| Crystal | Space group | Theory | Logarithmic derivative of the magnetic moment with respect to volume | Bulk modulus [GPa] |
|---|---|---|---|---|
| orthorhombic Ag2ScF6 | Pnnm, No. 58 | DFT (r2SCAN) | 0.02 | 22.6 |
| monoclinic VTeSe4 | C2/m, No. 12 | r2SCAN+rVV10 | 0.23 | 27.2 |
| orthorhombic Gd3Ru | Pnma, No. 62 | DFT (r2SCAN) | 0.11 | 54.0 |
| TaVSe4 | C2/m | r2SCAN+rVV10 | 0.41 | 32.2 |
| Y8Zn2Ga | C2/m | DFT (r2SCAN) | 2.15 | 50.0 |
| orthorhombic NbVFe | Amm2, No. 38 | DFT (r2SCAN) | 1.97 | 177 |
| monoclinic Cr3Se3S | Cm, No. 8 | DFT (r2SCAN) | 0.35 | 71.6 |
| tetragonal YZrZn2 | P4/mmm, No. 123 | DFT (r2SCAN) | 2.32 | 83.8 |